First-principles data

## NiAl in Pm-3m, large monolayer island on the (110) surface, unreconstructed, Wulff shape at 0 K from the step along [1-10], the step along [1-11] and the step along [001]
r2SCAN+rVV10 on rescaled PBEsol geometries results
remark: this method missed its lab check
share of the island's perimeter (taken by the step along [1-11]): 8 %